{"compound": "Si", "space_group": "Fd-3m", "system": "interstitial Hf at the 90° Shockley partial, Burgers vector 1/6⟨112⟩, line along ⟨110⟩, glide plane (111), core structure: glide set, with the single-period reconstruction, one defect per 15.4 Å of line", "method": "r2SCAN meta-GGA", "remark": "this method missed its lab check; the clean core has a lower form, which was corrected for", "defect–dislocation binding energy at EF = EV + 0.08 eV, positive for attraction [eV]": 1.27, "defect–dislocation binding energy at EF = EV + 0.59 eV, positive for attraction [eV]": 1.45}
{"compound": "aluminum nitride", "space_group": "P6_3mc, no. 186", "system": "titanium on the aluminum sublattice at a threading edge dislocation with b = 1/3⟨11-20⟩, Burgers vector 1/3⟨11-20⟩, line along [0001], glide plane (1-100), core structure: 4 ring, one defect per 10.0 Å of line", "method": "r2SCAN meta-GGA", "remark": "this method missed its lab check in Si; the clean core has a lower form, which was corrected for", "defect–dislocation interaction energy at EF = Eg/2 above the VBM, attraction counted as positive, charge 0 at the core and +1 in bulk [eV]": 1.24, "defect–dislocation binding energy for q = +1, positive for attraction [eV]": 1.04, "defect–dislocation binding energy for q = 0, positive for attraction [eV]": 2.02}
{"compound": "silicon carbide", "space_group": "P6_3mc, no. 186", "system": "interstitial oxygen at the basal 30° Shockley partial with an carbon core, 4H polytype, Burgers vector 1/3⟨1-100⟩, line along ⟨11-20⟩, glide plane (0001), core structure: glide set, with its core atoms paired along the line, one defect per 12.3 Å of line", "method": "HSE06 on r²SCAN geometries", "remark": "the same calculation in r2SCAN missed its lab check in Si; the core shifts or is rebuilt, so it depends on the defects' spacing", "defect–dislocation binding energy at EF = EV + 0.46 eV, positive for attraction [eV]": 4.26, "defect–dislocation binding energy at EF = EV + 2.39 eV, positive for attraction [eV]": 3.34}
{"compound": "GaAs", "space_group": "F-43m", "system": "interstitial Zn at the As core of the Lomer edge dislocation, Burgers vector 1/2⟨110⟩, line along ⟨110⟩, glide plane (001), core structure: 5/7 ring, one defect per 16.0 Å of line", "method": "r2SCAN meta-GGA", "remark": "this method missed its lab check in Si; may be much too strong, as the cell's other dislocations add to the shear; the crystal between the cell's cores is strongly sheared", "defect–dislocation binding energy for q = 0, positive for attraction [eV]": 1.41}
{"compound": "C", "space_group": "Fd-3m", "system": "interstitial C at the 30° Shockley partial, Burgers vector 1/6⟨112⟩, line along ⟨110⟩, glide plane (111), core structure: glide set, with its core atoms paired along the line, one defect per 10.1 Å of line", "method": "r2SCAN meta-GGA", "remark": "this method missed its lab check in Si", "defect–dislocation binding energy at EF = EV + 0.07 eV, positive for attraction [eV]": 4.40, "defect–dislocation binding energy at EF = EV + 4.16 eV, positive for attraction [eV]": 5.64}
{"compound": "GaN", "space_group": "P63mc", "system": "F on N's site at the threading edge (a-type) dislocation, Burgers vector 1/3⟨11-20⟩, line along [0001], glide plane (1-100), core structure: 8 ring, one defect per 10.4 Å of line", "method": "HSE06 on r²SCAN geometries", "remark": "the same calculation in r2SCAN missed its lab check in Si; the clean core has a lower form, which was corrected for; the core shifts or is rebuilt, so it depends on the defects' spacing", "defect–dislocation interaction energy at EF = Eg/2 above the VBM, attraction counted as positive, charge 0 at the core and +2 in bulk [eV]": 2.37, "defect–dislocation binding energy for q = +2, positive for attraction [eV]": 1.94, "defect–dislocation binding energy for q = 0, positive for attraction [eV]": 4.52}
{"compound": "iridium", "space_group": "Fm-3m, no. 225", "system": "Re solute substituting for Ir at the edge dislocation with Burgers vector 1/2⟨110⟩, 1/2⟨110⟩(111) slip system, dislocation line along ⟨112⟩, one defect every 9.4 Å along the dislocation", "method": "RPBE on PBEsol geometries", "remark": "the same calculation in r2SCAN missed its lab check in other metals", "binding energy to the dislocation (positive = attractive) [eV]": 0.19}
{"compound": "gallium(III) phosphide", "space_group": "F-43m, no. 216", "system": "missing gallium atom in the gallium-terminated core of the 30° Shockley partial, Burgers vector 1/6⟨112⟩, line along ⟨110⟩, glide plane (111), core structure: glide set, with its core atoms paired along the line, one defect per 15.4 Å of line", "method": "dielectric-dependent r²SCAN hybrid on r²SCAN geometries", "remark": "the same calculation in r2SCAN missed its lab check in Si; includes the potential of a charged line, which depends on the cell", "defect–dislocation interaction energy at EF = Eg/2 above the VBM, attraction counted as positive, charge -1 at the core and -2 in bulk [eV]": 1.91}
{"compound": "germanium", "space_group": "Fd-3m, no. 227", "system": "interstitial N at the full screw dislocation core, Burgers vector 1/2⟨110⟩, line along ⟨110⟩, core structure: glide set, reconstructed with a double period, one defect per 16.1 Å of line", "method": "HSE06 on r²SCAN geometries", "remark": "the same calculation in r2SCAN missed its lab check in Si; an electronic state is unsure", "defect–dislocation binding energy at EF = EV + 0.17 eV, positive for attraction [eV]": 1.74, "defect–dislocation binding energy at EF = EV + 0.42 eV, positive for attraction [eV]": 2.02}
{"compound": "indium(III) phosphide", "space_group": "F-43m, no. 216", "system": "Be substituting for In at the In-core 60° perfect dislocation, Burgers vector 1/2⟨110⟩, line along ⟨110⟩, glide plane (111), core structure: glide set, with a 5/7 ring and a single period, one defect per 16.7 Å of line", "method": "dielectric-dependent r²SCAN hybrid on r²SCAN geometries", "remark": "the same calculation in r2SCAN missed its lab check in Si; includes the potential of a charged line, which depends on the cell", "defect–dislocation binding energy for q = -1, positive for attraction [eV]": 0.53}
{"compound": "zinc(II) oxide", "space_group": "P6_3mc, no. 186", "system": "cadmium on the zinc sublattice at a threading edge dislocation with b = 1/3⟨11-20⟩, Burgers vector 1/3⟨11-20⟩, line along [0001], glide plane (1-100), core structure: 8 ring, one defect per 10.4 Å of line", "method": "HSE06 on r²SCAN geometries", "remark": "the same calculation in r2SCAN missed its lab check in Si", "defect–dislocation binding energy at EF = EV + 0.21 eV, positive for attraction [eV]": 0.89, "defect–dislocation binding energy at EF = EV + 2.45 eV, positive for attraction [eV]": 0.89}
{"compound": "zinc(II) sulfide", "space_group": "F-43m, no. 216", "system": "substitutional Li on the Zn site at the S-core 30° Shockley partial, Burgers vector 1/6⟨112⟩, line along ⟨110⟩, glide plane (111), core structure: glide set, unreconstructed, one defect per 15.2 Å of line", "method": "HSE06 on r²SCAN geometries", "remark": "the same calculation in r2SCAN missed its lab check in Si; the clean core has a lower form, which was corrected for; includes the potential of a charged line, which depends on the cell", "defect–dislocation binding energy for q = -1, positive for attraction [eV]": -0.22}